DFT results

compound & symmetry & theory & r2SCAN Reuss-averaged bulk modulus at 300 K [GPa] \\
\hline
Ti$_5$ZnN$_6$ & C2/m, No. 12 & r2SCAN, Reuss's bound at 300 K & 265.6 \\